Simulation summary

We ran DFT-PBEsol on Cs₃CuAu₂Zr₃N₆ (C222) and found that its mean Au–neighbor distance (4 nearest neighbors) is 2.262 Å.